Simulation summary

Au2RhZr (space group I4/mmm); DFT (r2SCAN); Zr 4d orbital occupancy per atom: 3.0; band center ε_4d − EF of occupied Zr states: -3.43 eV; Rh 4d orbital occupancy per atom: 8.5; band center ε_4d − EF of occupied Rh states: -2.58 eV; Au 5d orbital occupancy per atom: 9.6; band center ε_5d − EF of occupied Au states: -5.44 eV
Al5Ba4GeSr (space group P-6m2); DFT (r2SCAN); Ba 5p orbital occupancy per atom: 5.9; band center ε_5p − EF of occupied Ba states: -14.07 eV; Al 3p orbital occupancy per atom: 2.6; band center ε_3p − EF of occupied Al states: -2.17 eV; Ge 4s orbital occupancy per atom: 1.8; band center ε_4s − EF of occupied Ge states: -7.12 eV
BiTaO4 (space group Cm); DFT (r2SCAN); Bi 6s orbital occupancy per atom: 1.7; centroid of the occupied Bi 6s PDOS (E_VBM = 0): -8.11 eV; Bi 6p orbital occupancy per atom: 1.3; centroid of the occupied Bi 6p PDOS (E_VBM = 0): -3.48 eV; Ta 5d orbital occupancy per atom: 2.3; centroid of the occupied Ta 5d PDOS (E_VBM = 0): -3.85 eV
C22H12N2 (space group P21/c); r2SCAN+rVV10; C 2p orbital occupancy per atom: 2.7; centroid of the occupied C 2p PDOS (E_VBM = 0): -5.20 eV; H 1s orbital occupancy per atom: 0.7; centroid of the occupied H 1s PDOS (E_VBM = 0): -6.23 eV; N 2p orbital occupancy per atom: 3.4; centroid of the occupied N 2p PDOS (E_VBM = 0): -3.72 eV
BiCa2Ga3Pt4 (space group P-4m2); DFT (r2SCAN); Bi 6s orbital occupancy per atom: 1.7; band center ε_6s − EF of occupied Bi states: -11.47 eV; Bi 6p orbital occupancy per atom: 3.3; band center ε_6p − EF of occupied Bi states: -4.10 eV
Br6InNpTl (space group P42nm); r2SCAN+U; Tl 6s orbital occupancy per atom: 2.0; centroid of the occupied Tl 6s PDOS (E_VBM = 0): -4.01 eV; Tl 6p orbital occupancy per atom: 0.7; In 5s orbital occupancy per atom: 1.9; centroid of the occupied In 5s PDOS (E_VBM = 0): -2.26 eV; In 5p orbital occupancy per atom: 0.8
AlCoGa2Ir2Zr3 (space group Amm2); DFT (r2SCAN); Ga 4s orbital occupancy per atom: 1.2; band center ε_4s − EF of occupied Ga states: -6.88 eV; Ga 4p orbital occupancy per atom: 2.4; band center ε_4p − EF of occupied Ga states: -3.00 eV; Al 3p orbital occupancy per atom: 2.3; band center ε_3p − EF of occupied Al states: -3.02 eV
Zr5Ru4In (space group P4/mmm); DFT (r2SCAN); Zr 4d orbital occupancy per atom: 2.9; band center ε_4d − EF of occupied Zr states: -2.72 eV; Ru 4d orbital occupancy per atom: 7.4; band center ε_4d − EF of occupied Ru states: -2.82 eV; In 5s orbital occupancy per atom: 1.1; band center ε_5s − EF of occupied In states: -6.28 eV
Pb3SnZr5 (space group P63/mcm); DFT (r2SCAN); Sn 5s orbital occupancy per atom: 1.3; band center ε_5s − EF of occupied Sn states: -8.00 eV; Sn 5p orbital occupancy per atom: 2.8; band center ε_5p − EF of occupied Sn states: -3.01 eV
Ag2MgY4Zn (space group R-3m); DFT (r2SCAN); Y 4d orbital occupancy per atom: 2.3; band center ε_4d − EF of occupied Y states: -1.62 eV; Ag 4d orbital occupancy per atom: 9.7; band center ε_4d − EF of occupied Ag states: -5.09 eV; Zn 3d orbital occupancy per atom: 9.9; band center ε_3d − EF of occupied Zn states: -7.25 eV
B4MnNb5Ru10 (space group P4/m); DFT (r2SCAN); Nb 4d orbital occupancy per atom: 4.0; band center ε_4d − EF of occupied Nb states: -2.99 eV; Mn 3d orbital occupancy per atom: 5.5; band center ε_3d − EF of occupied Mn states: -2.73 eV; Ru 4d orbital occupancy per atom: 7.2; band center ε_4d − EF of occupied Ru states: -3.14 eV
K2O3Si (space group P21/c); DFT (r2SCAN); K 3p orbital occupancy per atom: 6.0; centroid of the occupied K 3p PDOS (E_VBM = 0): -11.84 eV; Si 3p orbital occupancy per atom: 0.9; centroid of the occupied Si 3p PDOS (E_VBM = 0): -3.63 eV; O 2p orbital occupancy per atom: 5.2; centroid of the occupied O 2p PDOS (E_VBM = 0): -1.87 eV
Cu4Ga3La2Sn (space group P-4m2); DFT (r2SCAN); La 5d orbital occupancy per atom: 2.2; band center ε_5d − EF of occupied La states: -2.28 eV; La 4f orbital occupancy per atom: 0.2; band center ε_4f − EF of occupied La states: -1.74 eV; Cu 3d orbital occupancy per atom: 9.7; band center ε_3d − EF of occupied Cu states: -3.23 eV
SrCuScSe3 (space group Pnma); DFT (r2SCAN); Cu 3d orbital occupancy per atom: 9.8; centroid of the occupied Cu 3d PDOS (E_VBM = 0): -2.23 eV; Sc 3d orbital occupancy per atom: 1.7; Se 4p orbital occupancy per atom: 5.0; centroid of the occupied Se 4p PDOS (E_VBM = 0): -3.13 eV
Pd7SnSb2 (space group I4/mmm); DFT (r2SCAN); Sb 5s orbital occupancy per atom: 1.6; band center ε_5s − EF of occupied Sb states: -10.35 eV; Sb 5p orbital occupancy per atom: 3.3; band center ε_5p − EF of occupied Sb states: -4.23 eV
C17H15CuNO4 (space group P-1); r2SCAN+rVV10; C 2p orbital occupancy per atom: 2.7; centroid of the occupied C 2p PDOS (E_VBM = 0): -5.25 eV; O 2p orbital occupancy per atom: 4.7; centroid of the occupied O 2p PDOS (E_VBM = 0): -4.27 eV